compound	symmetry	system	method	result
PtP2O7	P21/c	-	HSE	electronic permittivity 3.52; refractive index 1.88; birefringence 0.132; reflectance below the gap 0.093; electronic polarisability 13.3 Å³ per formula unit
orthorhombic SrYO(BO3)	No. 62	holes	HSE06 + SOC	Seebeck coefficient at 600 K (doping 1e+18 per cm³) 774 μV/K; Seebeck coefficient at 600 K (doping 1e+19 per cm³) 576 μV/K; Seebeck coefficient at 600 K (doping 1e+20 per cm³) 378 μV/K; Seebeck coefficient at 600 K (doping 1e+21 per cm³) 184 μV/K
tetragonal BaPr2ZnS5	No. 140	-	r²SCAN	rms displacement along one axis at 298 K (Ba) 0.112 Å; rms displacement along one axis at 298 K (Pr) 0.085 Å; rms displacement along one axis at 298 K (Zn) 0.095 Å; rms displacement along one axis at 298 K (S) 0.103 Å
Ca2Ni9O13	C2/m	-	r²SCAN+U	volume 9.8 Å³/atom